Calculated properties

## CoNi2Cu (R-3m), (11-20) surface, 4.9 Å film
r2SCAN+rVV10 results
work function: 4.50 eV